{"formula": "pristine Co(0001)", "case": "surface Co atom (bonded to 9 Co, and to Si and Cl of the adsorbate; 0.1 Å above the adsorbate-free surface's top heavy atom) beside reacted SiHCl3 (split into Cl2Si (on Co), H (on Co) and Cl (on Co)), θ = 1.19 nm⁻²", "xc": "r2SCAN ΔSCF on r2SCAN+rVV10 geometries", "remark": "its lab check passed, but had no case like this; its calibration, in a metal, may not carry over; other products may be lower; about the mean of a spin-split line", "cobalt 2p3/2 electron binding energy below the Fermi level after calibration against a single experimental peak [eV]": 778.30}